DFT results

At the HSE06@PBE level, Cs4NaLiGa2Cl12 in R3m shows a calculated band gap of 4.6 eV.
At the r2SCAN meta-GGA level, LaSnPb2 in P4/mmm (remark: doubtful) shows an average DOS within approximately ±0.4 eV of the Fermi level of 0.534 states/eV per atom.
At the DFT (PBE) level, the neutral point defect Va(Te) in Mn2SeTe in Cm (32-atom host supercell) shows a net magnetic moment of the simulation cell (spin only) of 0.000 μ_B and a maximum spin magnetic moment on a single atom of 4.130 μ_B.
According to MACE-MPA-0 (machine-learned potential), the point defect Te(Br) in a sheet of NiBr2 (1-in-24 replacement) has a substitution energy E_sub of 0.9 eV.
According to DFT-LDA, a neutral Mo-on-Se antisite in a sheet of MoSeTe (36-atom cell, from the pure elements) (remark: doubtful: it includes the strain energy of another functional's geometry) has a formation energy of 5.6 eV.
According to r2SCAN+rVV10, PtPdGeSi in Pm (remark: doubtful: it includes the strain energy of another functional's geometry) has a formation enthalpy of -0.6 eV/atom.
According to HSE06@PBE, a (001) slab of monoclinic HfO2 in P21/c (5.2-Å-thick slab) has an IP of 8.3 eV.
According to MACE-MPA-0 (machine-learned potential), a (11-20) slab of Bh-ordered CoPt (5.4-Å-thick slab) has a surface energy γ of 2.0 J/m^2.
According to rSCAN, HfTaNbC3 in I4mm has an average DOS within approximately ±0.2 eV of the Fermi level of 0.305 states/eV per atom.
According to DFT (PBE), the (010) surface of Al4P2AsSb in Cm (10.1 Å film) has an IP of 5.2 eV.
According to TPSS, the neutral point defect Va(Si) (site 5 of 5) in NbW2GeSi5 in Cm (27-atom supercell, referenced to the pure elements) (remark: doubtful: it includes the strain energy of another functional's geometry) has a formation energy of 3.4 eV.
At the DFT (PBE) level, Y2TaNbO8 in P-1 shows a mean separation ⟨d⟩ between tantalum and its 6 closest neighbors of 2.015 angstrom.
According to DFT (PBE), a neutral Nb interstitial in BaTaNb2O6 in Amm2 (30-atom cell) has an average DOS within approximately ±0.4 eV of the Fermi level of 0.334 states/eV per atom.
At the revPBE level, the (100) surface of PtHgPb4 in I422 (11.3 Å film) shows an average DOS within approximately ±0.2 eV of the Fermi level of 0.544 states/eV per atom.
According to GW (G₀W₀@PBE), Rb2SnBr2Cl4 in I4/mmm has a calculated band gap of 4.2 eV.
According to HSE06 hybrid DFT, a (110) film of AlP (roughly 8 Å in thickness, outermost P sites occupied by N) has an IP of 5.5 eV.
At the DFT-LDA level, a neutral Al vacancy (site 1 of 2) in In3Al2P4As in Cm (30-atom cell) shows a mean radial displacement of the defect's first coordination shell (positive outward) of -0.527 angstrom and a greatest distance moved by any host atom of 1.984 angstrom.
At the PW91 level, a (100) slab of PbSi2C3 in Imm2 (4.9-Å-thick slab) shows a workfunction of 4.4 eV.
According to DFT (PBEsol), PbSiC2 in P3m1 has a lattice constant a of 3.375 angstrom, a lattice parameter c of 5.655 angstrom, a ρ of 7.718 g/cm^3, an average nearest-neighbour interatomic distance of 1.973 angstrom and a mean separation ⟨d⟩ between lead and its 4 closest neighbors of 2.205 angstrom.
At the r2SCAN+D4 level, CaAu2Cd in Fm-3m shows an average DOS within approximately ±0.2 eV of the Fermi level of 0.368 states/eV per atom and a Fermi-surface average of v_F of 9.514 10⁵ m/s.
According to r2SCAN meta-GGA, a neutral Al interstitial in Al6PAs5 in Pm (24-atom cell) has a greatest distance moved by any host atom of 0.208 angstrom.
At the PW91+U level, the point defect Mg(Mn) (site 2 of 2) in Li2Mn3NbO8 in C2/m (1-in-6 replacement) (remark: doubtful: the moment doesn't fit the electron count, so bands are partly filled on this k-mesh) shows a calculated largest gap near E_F of 0.639 eV and a calculated occupied-unoccupied gap of 0.000 eV.
At the r2SCAN meta-GGA level, the neutral point defect W(Ta) (next to 8 Ta) in Ta2W in P4/mmm (24-atom host supercell) shows an average DOS within approximately ±0.4 eV of the Fermi level of 0.842 states/eV per atom.
According to PBE+D3(BJ), HfZrCl8 in P2 has a lattice constant a of 6.193 angstrom, a b of 7.394 angstrom, a lattice parameter c of 6.319 angstrom, a ρ of 3.352 g/cm^3, an average nearest-neighbour interatomic distance of 2.386 angstrom and an angle β between the conventional lattice vectors a and c of 108.7 °.
At the DFT-LDA level, a (0001) slab of hexagonal GeO2 (7.5-Å-thick slab) shows an average nearest-neighbour interatomic distance of 1.749 angstrom and a height difference between the highest and lowest nuclei in the film of 5.509 angstrom.
At the r2SCAN+D3(BJ) level, the neutral point defect W(Mo) (next to 3 S and 3 Se) in WMoSSe3 in Cm (24-atom supercell, referenced to the pure elements) (remark: doubtful: it includes the strain energy of another functional's geometry) shows a formation energy of 0.3 eV.
According to DFT (PBEsol), Ga3AlN3P in Cm (remark: without LO-TO splitting) has a highest Γ-point phonon frequency of 592 cm⁻¹.
At the DFT-LDA level, a (10-10) slab of breithauptite (NiSb) (13.7-Å-thick slab) shows a surface energy γ of 1.2 J/m^2.
According to MACE-MPA-0 (machine-learned potential), FeNiB2 in Amm2 has a formation enthalpy of -0.3 eV/atom.
At the r2SCAN meta-GGA level, zinc blende SnC shows a lattice constant a of 5.051 angstrom, a ρ of 6.737 g/cm^3, an average nearest-neighbour interatomic distance of 2.187 angstrom and a closest contact distance among atoms other than hydrogen of 2.187 angstrom.
At the DFT (PBE) level, HfZr2GeSi2N8 in Pm shows a ρ of 5.049 g/cm^3, an average nearest-neighbour interatomic distance of 1.861 angstrom, a lattice constant a of 8.284 angstrom, a b of 3.212 angstrom, a lattice parameter c of 8.286 angstrom and an angle β between the conventional lattice vectors a and c of 116.2 °.
At the PBE+D3(BJ) level, the (110) surface of CdZnTe2 in I-42d (8.9 Å film) shows an electron affinity (EA) of 3.5 eV.